asymmetric tilt grain boundary in fcc Rh with tilt axis [111], θ = 49.1° and GB planes (0 1 -1)/(-4 5 -1) by DFT-r2SCAN => radius of the largest interstitial hole, to the nearest nucleus 2.15 Å
Σ57 STGB with boundary plane (445) and tilt axis [1-10] in bcc tungsten by DFT-r2SCAN => radius of the largest interstitial hole, to the nearest nucleus 2.22 Å
the (22-43)[1-100] symmetric tilt grain boundary in hcp Ti by DFT-r2SCAN (remark: r2SCAN puts another bulk phase lower; the boundary is a wide layer) => radius of the largest interstitial hole, to the nearest nucleus 2.10 Å
the Al-rich antiphase boundary on (1 1 1) with displacement vector 1/2[1 -1 1] in CsCl-type NiAl by DFT-r2SCAN => radius of the largest interstitial hole, to the nearest nucleus 1.67 Å
Σ13 (431)[-111] symmetric tilt grain boundary in L12 Al3Sc by DFT-r2SCAN => radius of the largest interstitial hole, to the nearest nucleus 2.39 Å
hcp Ru (11-29)[1-100] symmetric tilt grain boundary by DFT-r2SCAN => radius of the largest interstitial hole, to the nearest nucleus 2.17 Å
Σ19(116)[1-10] symmetric tilt GB in bcc Nb by DFT-r2SCAN => radius of the largest interstitial hole, to the nearest nucleus 2.14 Å
Σ41 (540)[001] symmetric tilt grain boundary in CsCl-type IrAl by DFT-r2SCAN (remark: a lower structure may exist; may depend on the cell's size) => radius of the largest interstitial hole, to the nearest nucleus 2.21 Å
the (501)[010] symmetric tilt grain boundary in C11b WSi2 by DFT-r2SCAN => radius of the largest interstitial hole, to the nearest nucleus 2.44 Å
Σ3 (55-1)/(117)[1-10] asymmetric tilt grain boundary in fluorite CoSi2 by DFT-r2SCAN (remark: may include another fault beside the boundary; a lower structure may exist; may depend on the cell's size) => radius of the largest interstitial hole, to the nearest nucleus 2.32 Å
Σ19 (532)[-111] symmetric tilt grain boundary in diamond-cubic Si by DFT-r2SCAN => radius of the largest interstitial hole, to the nearest nucleus 2.77 Å
Σ21 (541)[-111] symmetric tilt grain boundary in bcc Ta by DFT-r2SCAN (remark: may depend on the cell's size) => radius of the largest interstitial hole, to the nearest nucleus 2.00 Å
the Σ41 (443)[1-10] symmetric tilt grain boundary in bcc Mo by DFT-r2SCAN => radius of the largest interstitial hole, to the nearest nucleus 2.14 Å
Σ37 (610)[001] symmetric tilt grain boundary in CsCl-type RhAl by DFT-r2SCAN => radius of the largest interstitial hole, to the nearest nucleus 2.29 Å
the (30-31)[1-210] symmetric tilt grain boundary in hcp Re by DFT-r2SCAN (remark: may depend on the cell's size) => radius of the largest interstitial hole, to the nearest nucleus 2.16 Å
(103) twin interface in TiSi2 (C54 structure), with a the shortest axis and c the longest by DFT-r2SCAN => radius of the largest interstitial hole, to the nearest nucleus 1.96 Å